First-principles data

With r²SCAN, we obtain for the (20-21) surface of TcIr (P-6m2) a surface energy of 3.3 J/m2.